Computed values

Crystal  Symmetry  Functional  Remark  Net magnetic moment [μB per atom]
Mn3Ni2Be20Al5  I-4m2  r²SCAN  -  0.00
ScCrTaO₇  Ima2  r²SCAN+rVV10  -  0.00
NiTe3O8  Ia-3  HSE06+D3  -  0.00
Ti₃CSb  Cmcm  r²SCAN+rVV10  -  0.00
Nb₂SeO₆  Immm  r²SCAN+rVV10  -  0.00
Cr₆PdGa₄  P4/mmm  r²SCAN  the magnetic order is undecided  0.03
NiPd₃S  R3̄c  r²SCAN  -  0.00
SrHfSnS₅  P2₁  r²SCAN  -  0.00
Bi₂Mg₁₀Te₇  P2₁  r²SCAN+rVV10  -  0.00
chalcopyrite magnesium germanium phosphide  -  HSE  -  0.00
Ba2CaCoFe2F14  C2/c  r²SCAN+U  the magnetic order is undecided  0.35
Ti₂TaC  P6₃/mmc  r²SCAN  -  0.00